compound & symmetry & system & theory & remark & result \\
\hline
AlTa4Ge & No. 97 & (1 0 0) facet, 6.2 Å film & DFT (PBEsol) & - & DOS within ~0.2 eV of EF 1.123 states/eV per atom \\
PdIn & Pm-3m & Mn substituting for Pd, 1 in 16 & PET-OMat-S (machine-learned potential) & - & substitution energy E_sub 1.3 eV \\
ordered Sn0.25Ge0.75C & No. 8 & - & DFT (PBEsol) & doubtful: it relaxed to a cell whose proportions differ from the given one's by over 8% & me* 0.10 m_e \\
GaNb6Ge & No. 200 & - & MS2 & - & DOS within ~0.4 eV of EF 1.150 states/eV per atom \\
Ti5Sb3 & No. 193 & point defect Hf_Ti (8-fold site), 1 in 20 & SevenNet-0 (machine-learned potential) & - & substitution energy E_sub 0.3 eV \\
Ca2HfZrSb4 & P2/m & neutral Hf-on-Ca antisite (site 1 of 2), 32-atom cell & DFT (PBEsol) & - & DOS within ~0.4 eV of EF 0.334 states/eV per atom \\
Fe2YO4 & No. 10 & point defect Ga_Fe, 1 in 8 & HSE06 hybrid DFT & - & total magnetic moment per cell 5 Bohr magnetons \\
Sn2CaBaO6 & No. 31 & neutral point defect Va_Sn, 40-atom cell, from the pure elements & MACE-MPA-0 (machine-learned potential) & - & formation energy 9.4 eV \\
ordered Ta0.5Nb0.5W3 & No. 44 & (0 1 0) facet, 9.0 Å film & DFT (PBEsol) & - & DOS within ~0.2 eV of EF 0.660 states/eV per atom \\
Zn2CuP2O8 & No. 2 & (0 0 1) facet, 6.1 Å film & DFT (PBEsol) & - & maximum site-projected spin moment 0.602 Bohr magnetons \\
MgRuIrSn & F-43m & - & r2SCAN meta-GGA & - & DOS within ~0.2 eV of EF 0.307 states/eV per atom; Fermi-surface average of vF 8.084 10⁵ m/s \\
Co4MnY & No. 216 & neutral point defect Co_Y, 24-atom cell, from the pure elements & AM05 & doubtful: it includes the strain energy of another functional's geometry & formation energy 2.3 eV \\